Computed values

GaBNAs (P-6m2, #187) (-1% biaxial strain in the (0001) plane) was studied in LDA (VWN) (remark: doubtful: the gap is so narrow that the bands may be crossed or inverted), where its computed energy gap equals 0.10 eV.